Simulation summary

1. In<sub>3</sub>AsO<sub>4</sub> (P6<sub>3</sub>, #173): PBEsol directionally averaged hole effective mass (harmonic mean) 0.527 m0, Hill shear modulus 12.20 GPa, E<sub>VRH</sub> 28.74 GPa, elastic tensor component C<sub>11</sub> 23.13 GPa, elastic tensor component C<sub>12</sub> 4.68 GPa
2. In<sub>2</sub>Ga<sub>2</sub>S<sub>2</sub>TeSe (Pm, #6): PBEsol directionally averaged hole effective mass (harmonic mean) 0.562 m0, Hill shear modulus 20.76 GPa, E<sub>VRH</sub> 50.39 GPa, ω<sub>max</sub>(Γ) of the simulation cell 336.1 cm⁻¹, mixing enthalpy with respect to Pmn21 InGaSSe and Pmn21 InGaSTe 6.960 meV atom⁻¹, ν<sub>H</sub> 0.213
3. InBN<sub>2</sub> (P-4m2, #115): r2SCAN+rVV10 directionally averaged hole effective mass (harmonic mean) 0.342 m0
4. BeCuAlSe<sub>3</sub> (Cm, #8): LDA (remark: doubtful) directionally averaged hole effective mass (harmonic mean) 0.869 m0
5. Sr<sub>3</sub>BiBr<sub>3</sub> (Pm-3m, #221): PBEsol directionally averaged hole effective mass (harmonic mean) 0.267 m0, Hill shear modulus 16.72 GPa, E<sub>VRH</sub> 41.67 GPa, elastic tensor component C<sub>11</sub> 68.52 GPa, elastic tensor component C<sub>12</sub> 6.74 GPa
6. Mg2GeSiSb4 (I-4): r2SCAN+D3(BJ)-ATM directionally averaged hole effective mass (harmonic mean) 0.175 m0
7. K2InTlI6 (R3): LDA directionally averaged hole effective mass (harmonic mean) 0.962 m0
8. Cd4ZnS4Se (R3m): AK13 directionally averaged hole effective mass (harmonic mean) 0.537 m0